Computed values

| Crystal | Symmetry | Theory | Remark | Result |
|---|---|---|---|---|
| scandium ruthenium arsenide Sc4Ru7As6 | Im-3m | r²SCAN | - | stiffness coefficient c11 330 GPa; stiffness coefficient c12 110 GPa; stiffness coefficient c44 99.6 GPa |
| barium rhodium silicide BaRh12Si6 | R-3m | r²SCAN | - | ⟨q_Bader⟩(Ba) 1.37 e; ⟨q_Bader⟩(Rh) -0.65 e; ⟨q_Bader⟩(Si) 1.07 e |
| Pb(SH)Br | C2/m | r2SCAN shifted to the HSE06 gap+SOC | - | n(589 nm) nearly ⊥ bc 2.58; principal refractive index at 589 nm (axis inclined 5° to c) 2.59; refractive index along the b axis at 589 nm 2.70 |
| La6CN2 | C2/m | r2SCAN+rVV10 | - | Vzz(C) 0.28 ×10²¹ V/m²; EFG asymmetry parameter η at the C site 0.17; Vzz(N) -0.36 ×10²¹ V/m²; EFG asymmetry parameter η at the N site 0.16; N quadrupolar coupling magnitude 0.176 MHz; highest ν_NQR(N) 0.139 MHz |
| cesium thallium uranium chloride Cs2TlUCl6 | Pmmn | r2SCAN+U | - | energy above the ground-state hull 31 meV atom⁻¹; density 3.84 g/cc |
| Ta3WMn4 intermetallic | Pmmm | r²SCAN | - | volume 13.9 Å³ per atom |
| Sr3Cu2Sc2O5S2 | I4/mmm | r2SCAN shifted to the HSE06 gap | - | optical absorption edge at 1 μm⁻¹ (direct transitions only) 3.15 eV; theoretical energy difference ΔE (absorption onset minus band gap) 0.05 eV; optical absorption edge at 10 μm⁻¹ (direct transitions only) 4.07 eV; absorption coefficient at 589 nm from direct transitions 0.00 per μm; η_max of an ideal 0.5 μm thick solar cell (direct transitions only) 3.0 % |
| Co3(BO3)(PO4) | Cm | HSE06 | - | theoretical E_gap 4.58 eV |
| Ta3Pd intermetallic | Cmmm | r²SCAN | - | density of states at the Fermi level with spin-orbit coupling 0.94 per eV per atom |
| lithium barium silver phosphide LiBa2AgP2 | P-6m2 | r2SCAN+rVV10 | - | NN Ag–P separation 2.59 Å; NN Li–P separation 2.59 Å; NN Li–Ba separation 3.39 Å |
| Ba-122 (BaFe2As2) | I4/mmm | r²SCAN | - | net magnetic moment μ 0.00 μB/atom |
| La8As3Te4Se | R-3m | r2SCAN+rVV10 | - | modulus of elasticity in shear 35.9 GPa; modulus of elasticity in tension 91.2 GPa; Poisson coefficient 0.27; density 6.37 g/cc; B 65.5 GPa; universal anisotropy index (5G_V/GR + KV/KR − 6) 1.9 |
| Pt2AgGe4 | C2/m | r²SCAN | - | ħω_p (intraband, unscreened) 5.39 eV; minimum unscreened plasma energy over polarizations 3.87 eV; energy of the lowest-lying plasmon 16.41 eV; Q_LSP (−ε′/ε″) at 633 nm 0.56; solar absorptance at zero transmittance 35 %; visible light transmittance of a 10 nm film 30 % |
| lithium magnesium plutonium oxide Li2Mg3PuO6 | C2/m | r²SCAN | - | volume 10.3 Å³ per atom |
| ErTmF6 | Fm-3m | HSE06 | 4f levels left out | theoretical smallest direct band-gap energy Eg,dir 9.28 eV |
| strontium metaborate (SrB2O4) | Pbcn | r²SCAN | - | bulk/shear modulus ratio 1.94; longitudinal acoustic velocity 6.19 km/s; transverse speed of sound 3.42 km/s; average sound velocity 3.81 km/s; Debye temperature 492 K; κph,min 1.4 W/m-K |
| ScHf2Pd2 intermetallic | P4/mbm | r²SCAN | - | R at λ = 450 nm 44 %; R at λ = 550 nm 60 %; R at λ = 633 nm 61 %; R at λ = 650 nm 61 % |
| MnGa2MoO6 | C2/c | r2SCAN+U | - | Neel temperature 18 K; mean-field ordering temperature 64 K; Curie–Weiss temperature -59 K; magnon bandwidth W 7.2 meV; maximum magnon velocity 2.0 km/s; velocity of the slowest spin waves 1.2 km/s |
| YScS3 | Pnma | r²SCAN | - | Vzz(Y) 4.54 ×10²¹ V/m²; EFG asymmetry parameter η at the Y site 0.07; Vzz(Sc) 2.08 ×10²¹ V/m²; EFG asymmetry parameter η at the Sc site 0.18; Sc quadrupolar coupling magnitude 11.1 MHz; highest ν_NQR(Sc) 2.37 MHz |
| Y3Co7Ni2 intermetallic | R-3m | r²SCAN | - | volume 14.5 Å³ per atom |
| Ba3Al2 | Cmmm | r²SCAN | - | E_form -0.15 eV/atom |
| C8H16Au2N8Pt | P-1 | HSE06 | - | theoretical smallest direct band-gap energy Eg,dir 2.76 eV; theoretical energy gap including spin-orbit interaction 2.53 eV; theoretical minimum direct band gap with spin-orbit coupling 2.56 eV |
| ZrTa2B4 | Immm | r²SCAN | - | ⟨q_Bader⟩(Zr) 1.67 e; ⟨q_Bader⟩(Ta) 1.16 e; ⟨q_Bader⟩(B) -1.00 e |
| Ca2PtCu3Ga4 intermetallic | P-4m2 | r²SCAN | - | ⟨q_Bader⟩(Ca) 1.41 e; ⟨q_Bader⟩(Pt) -1.22 e; ⟨q_Bader⟩(Cu) -0.48 e; ⟨q_Bader⟩(Ga) -0.04 e |
| LaRhPF | P4/nmm | r²SCAN | - | ⟨q_Bader⟩(La) 1.84 e; ⟨q_Bader⟩(Rh) -0.28 e; ⟨q_Bader⟩(P) -0.72 e; ⟨q_Bader⟩(F) -0.84 e |
| Pt2Cu5Au intermetallic | I4/mmm | r²SCAN | - | stiffness coefficient c11 286 GPa; stiffness coefficient c12 119 GPa; stiffness coefficient c13 168 GPa; stiffness coefficient c33 211 GPa; stiffness coefficient c44 87.1 GPa; stiffness coefficient c66 49.7 GPa |
| Zr3RuRh2 | P4/mmm | r²SCAN | - | R at λ = 450 nm 41 %; R at λ = 550 nm 41 %; R at λ = 633 nm 50 %; R at λ = 650 nm 51 % |
| indium gallium tin selenide In2GaSnSe6 | C2/c | r2SCAN+rVV10 | - | Vzz(In) -9.27 ×10²¹ V/m²; EFG asymmetry parameter η at the In site 0.43; In quadrupolar coupling magnitude 173 MHz; highest ν_NQR(In) 28.4 MHz; Vzz(Ga) 4.02 ×10²¹ V/m²; EFG asymmetry parameter η at the Ga site 0.98 |
| vanadium zinc nitride V3Zn3N | Fd-3m | r²SCAN | - | real relative permittivity (n² − k²) at 633 nm 1.6; imaginary part of the relative permittivity at 633 nm 18 |
| KCuPaS3 | Cmcm | r²SCAN | - | mean Bader atomic volume of potassium 21.4 Å³; mean Bader atomic volume of copper 13.6 Å³; mean Bader atomic volume of protactinium 19.9 Å³; mean Bader atomic volume of sulfur 30.5 Å³ |
| copper silicide Cu6Si | R-3m | r²SCAN | - | real relative permittivity (n² − k²) at 633 nm -7.8; imaginary part of the relative permittivity at 633 nm 8.0 |
| BaSn2Sb2 | R-3m | r2SCAN+rVV10 | - | DOS at EF 0.008 per eV per atom |